Simulation summary

Within r2SCAN, WPt9Cu2 in P4/mmm, No. 123 is found to have an interband contribution to ε2 at 0.5 eV of 102, an interband contribution to ε2 at 0.75 eV of 74, an interband contribution to ε2 at 1 eV of 63, an interband contribution to ε2 at 1.25 eV of 52, an interband contribution to ε2 at 1.5 eV of 63 and an interband contribution to ε2 at 2 eV of 32. In5Ga in Cmmm, No. 65 was studied in r2SCAN, where its interband contribution to ε2 at 3 eV equals 4.6 and its interband contribution to ε2 at 5 eV equals 0.98. Within r2SCAN, TiTa3Ga2C2 in P3m1, No. 156 is found to have an interband contribution to ε2 at 3 eV of 18 and an interband contribution to ε2 at 5 eV of 12. CaIn2As in Amm2, No. 38 was studied in r2SCAN+rVV10, where its interband contribution to ε2 at 0.5 eV equals 40, its interband contribution to ε2 at 0.75 eV equals 29, its interband contribution to ε2 at 1 eV equals 28, its interband contribution to ε2 at 1.25 eV equals 24, its interband contribution to ε2 at 1.5 eV equals 16 and its interband contribution to ε2 at 2 eV equals 16. Mg6Pt5 in Cmmm, No. 65 was studied in r2SCAN, where its interband contribution to ε2 at 3 eV equals 8.2 and its interband contribution to ε2 at 5 eV equals 4.3. Within r2SCAN, Nb3Rh2Pt3 in Pmmm, No. 47 is found to have an interband contribution to ε2 at 3 eV of 24 and an interband contribution to ε2 at 5 eV of 11. Within r2SCAN, SrY4Pd5 in P4/mmm, No. 123 is found to have an interband contribution to ε2 at 0.5 eV of 47, an interband contribution to ε2 at 0.75 eV of 13, an interband contribution to ε2 at 1 eV of 9.4, an interband contribution to ε2 at 1.25 eV of 15, an interband contribution to ε2 at 1.5 eV of 16 and an interband contribution to ε2 at 2 eV of 9.2. Within r2SCAN, LaHgGe in C2/m, No. 12 is found to have an interband contribution to ε2 at 3 eV of 16 and an interband contribution to ε2 at 5 eV of 9.0. MnNi5As in P4/mmm, No. 123 was studied in r2SCAN, where its interband contribution to ε2 at 0.5 eV equals 50, its interband contribution to ε2 at 0.75 eV equals 37, its interband contribution to ε2 at 1 eV equals 41, its interband contribution to ε2 at 1.25 eV equals 37, its interband contribution to ε2 at 1.5 eV equals 37 and its interband contribution to ε2 at 2 eV equals 25. Within r2SCAN, Sr3In8Al3 in Immm, No. 71 is found to have an interband contribution to ε2 at 3 eV of 12 and an interband contribution to ε2 at 5 eV of 3.2. Pd9CuAl2 in P4/mmm, No. 123 was studied in r2SCAN, where its interband contribution to ε2 at 3 eV equals 11 and its interband contribution to ε2 at 5 eV equals 6.1. Ag4SF3 in P2/c, No. 13 was studied in r2SCAN, where its interband contribution to ε2 at 0.5 eV equals 19, its interband contribution to ε2 at 0.75 eV equals 10, its interband contribution to ε2 at 1 eV equals 5.2, its interband contribution to ε2 at 1.25 eV equals 4.3, its interband contribution to ε2 at 1.5 eV equals 3.3 and its interband contribution to ε2 at 2 eV equals 2.9. Within r2SCAN, TaPd5Al in P4/mmm, No. 123 is found to have an interband contribution to ε2 at 0.5 eV of 14, an interband contribution to ε2 at 0.75 eV of 18, an interband contribution to ε2 at 1 eV of 21, an interband contribution to ε2 at 1.25 eV of 26, an interband contribution to ε2 at 1.5 eV of 23 and an interband contribution to ε2 at 2 eV of 34. Within r2SCAN, Ca2RhPdP2 in Pmc21, No. 26 is found to have an interband contribution to ε2 at 3 eV of 9.7 and an interband contribution to ε2 at 5 eV of 5.3. Within r2SCAN, AuAlBi in P4/nmm is found to have an interband contribution to ε2 at 0.5 eV of 74, an interband contribution to ε2 at 0.75 eV of 56, an interband contribution to ε2 at 1 eV of 47, an interband contribution to ε2 at 1.25 eV of 37, an interband contribution to ε2 at 1.5 eV of 28 and an interband contribution to ε2 at 2 eV of 24. Y3Ni2Ag in P4/mmm was studied in r2SCAN, where its interband contribution to ε2 at 0.5 eV equals 39, its interband contribution to ε2 at 0.75 eV equals 21, its interband contribution to ε2 at 1 eV equals 18, its interband contribution to ε2 at 1.25 eV equals 15, its interband contribution to ε2 at 1.5 eV equals 11 and its interband contribution to ε2 at 2 eV equals 8.2. Within r2SCAN+rVV10, La4RhSe3 in Cmmm is found to have an interband contribution to ε2 at 0.5 eV of 33, an interband contribution to ε2 at 0.75 eV of 19, an interband contribution to ε2 at 1 eV of 9.9, an interband contribution to ε2 at 1.25 eV of 6.4, an interband contribution to ε2 at 1.5 eV of 7.1 and an interband contribution to ε2 at 2 eV of 6.2. Within r2SCAN, Cu3Ir3S8 in R-3m, No. 166 is found to have an interband contribution to ε2 at 3 eV of 9.4 and an interband contribution to ε2 at 5 eV of 5.7. Within r2SCAN, GdPt3 in Pm-3m is found to have an interband contribution to ε2 at 3 eV of 17 and an interband contribution to ε2 at 5 eV of 11. Hf5In2C3 in R-3m, No. 166 was studied in r2SCAN, where its interband contribution to ε2 at 3 eV equals 13 and its interband contribution to ε2 at 5 eV equals 8.6. YZr7 in Fm-3m was studied in r2SCAN, where its interband contribution to ε2 at 0.5 eV equals 32, its interband contribution to ε2 at 0.75 eV equals 39, its interband contribution to ε2 at 1 eV equals 38, its interband contribution to ε2 at 1.25 eV equals 31, its interband contribution to ε2 at 1.5 eV equals 23 and its interband contribution to ε2 at 2 eV equals 17. Within r2SCAN, Y2Rh5Zn2In in P4/mbm is found to have an interband contribution to ε2 at 3 eV of 11 and an interband contribution to ε2 at 5 eV of 8.1. Within r2SCAN, LaAgZnGe2 in I-4m2, No. 119 is found to have an interband contribution to ε2 at 3 eV of 17 and an interband contribution to ε2 at 5 eV of 9.3. LaScZn2In2 in P3m1, No. 156 was studied in r2SCAN, where its interband contribution to ε2 at 0.5 eV equals 5.3, its interband contribution to ε2 at 0.75 eV equals 53, its interband contribution to ε2 at 1 eV equals 44, its interband contribution to ε2 at 1.25 eV equals 33, its interband contribution to ε2 at 1.5 eV equals 23 and its interband contribution to ε2 at 2 eV equals 19.